Calculated properties

PBE+D3(BJ) run on Ba3SrH6N2Se12 (P-6) (remark: doubtful: it includes the strain energy of another functional's geometry) finished: E_form = -0.5 eV/atom
PBEsol run on W2MoO9 (P-3m1) finished: E_form = -2.1 eV/atom
r²SCAN run on Hf2N2O (C2/c) finished: E_form = -2.5 eV/atom
PET-OMat-S (machine-learned potential) run on Nb2AsP (Imm2) finished: E_form = -0.8 eV/atom
MACE-MPA-0+D3(BJ) (machine-learned potential) run on InGaSe2 (Pmn21), sheet, 1 layer finished: E_form = -0.5 eV/atom
PBE+D3 run on InGaSSe (R3m) finished: E_form = -0.6 eV/atom
r²SCAN run on Nb3AsP2 (Cm) (remark: doubtful: it includes the strain energy of another functional's geometry) finished: E_form = -1.0 eV/atom
PBE run on TiSnSe2S2, two-dimensional (2D) nanosheet finished: E_form = -0.7 eV/atom
PBE+D3(BJ) run on SnMoSe2S2 (Pm) finished: E_form = -0.5 eV/atom
PBEsol run on LaScNb2O8 (C2) (remark: doubtful: it includes the strain energy of another functional's geometry) finished: E_form = -3.1 eV/atom
PBE+D3 run on BiInSb2Te6 (Cm) (remark: doubtful: it includes the strain energy of another functional's geometry) finished: E_form = -0.2 eV/atom
r²SCAN+D3(BJ) run on ordered PtTe1.25S0.75 (P3m1) finished: E_form = -0.4 eV/atom